Simulation summary

Calculations on Cr2 Mo1 S6 (space group C2/m) with rev-vdW-DF2 yield a net spin moment of 0.26 μB per atom.
With PBEsol, we obtain for Ag2 Cu1 In1 (space group P3m1) a Debye characteristic temperature from elastic data of 210.5 K.
With PBE, we obtain for a neutral Si-on-Ge antisite (site 2 of 5) in Ge5 Si11 (space group Pm) (germanium-rich, 32 atoms/cell) a formation energy E_f of -0.09 eV.
Calculations on the (100) surface plane of Ga1 In1 S3 (space group C2/m) (8.0-Å-thick slab) with PET-MAD-S 1.6 (machine-learned potential) yield a surface energy σ of 0.31 J/m².
Calculations on the (11-20) surface plane of EuGe2-type calcium disilicide (space group P-3m1) (3.9-Å-thick slab) with PET-OMAD-S (machine-learned potential) (remark: doubtful) yield a surface energy σ of 0.86 J/m².
Calculations on a 2D sheet of Al1 Se2 Te2 V1 (space group Pm) (2 layers thick) with LDA yield a net spin moment of 0.09 μB per atom.
With PBE+D3(BJ), we obtain for Mo1 Re1 S2 Se2 (space group P1) (remark: doubtful: the cell's symmetry or starting geometry may have kept it from a lower structure) an electronic DOS in a window of about ±0.4 eV centered on the Fermi energy of 0.405 states/eV per atom.
Calculations on a neutral Sb-on-Te antisite (next to 3 Sb and 3 Sn) in Bi1 Sb1 Sn1 Te4 (space group R3m) (vs. pure elements, 28 atoms/cell) with LDA (remark: doubtful: it includes the strain energy of another functional's geometry) yield a formation energy E_f of 0.84 eV.
Calculations on Pb4 S3 Se1 (space group R-3m) with PBE (remark: doubtful: it includes the strain energy of another functional's geometry) yield a formation energy of -0.55 eV/atom.
Calculations on Sb substituting for Bi in Au2Bi (space group Fd-3m) (1 in 8) with PET-MAD-S 1.6 (machine-learned potential) yield a substitutional energy of 0.52 eV.
Calculations on the neutral Ti vacancy in Si4 Ti1 Zr1 (space group Amm2) (vs. pure elements, 30 atoms/cell) with r2SCAN+SOC (remark: doubtful: it includes the strain energy of another functional's geometry) yield a formation energy E_f of 3.03 eV.
With PBEsol+D3, we obtain for Ge1 N2 S1 Si1 (space group Cm) (remark: doubtful: it includes the strain energy of another functional's geometry) a formation energy of -0.74 eV/atom.